Computed values

When hydrogen interstitial (H_i) in a-In-W-Zn-O with In:W:Zn = 3:1:2 is calculated with HSE (remark: a learned potential made the glass; not checked against measurements), the standard deviation over sites of the energy as a hydroxyl beside two trapped electrons less that as a hydride (charge -1) is 0.41 eV.